DFT results

Crystal  System  Theory  Remark  Log10 of the net rate per site in s⁻¹, ignoring competing reactions (250 °C)  Log10 of the net rate per site in s⁻¹, ignoring competing reactions (400 °C)  Log10 of the net rate per site in s⁻¹, ignoring competing reactions (550 °C)
amorphous SiO$_2$ film surface with an areal OH density of 4.1/nm²  reaction [C5H9O2]* + MoO2Cl2 → Cl* + [C5H9O2]MoO2Cl at a full inhibitor layer of pivalic acid (bound by tBuCOOH + OH* → C5H9O2* + H2O; 2.8 per nm²), less one molecule per cell,, in-plane cell area 1.45 nm², pressure of the gas 10 Pa  transition-state theory on ωB97M-V//r2SCAN+rVV10  not checked against measurements; one patch of a glass that a learned potential made; the slab has a lower form; with estimated vibrations  -10.8  -8.6  -7.2